First-principles data

Zr4BN3 [Pm-3m, cubic] | r2SCAN | density of states within about 0.2 eV of the Fermi energy: 0.300 states/eV per atom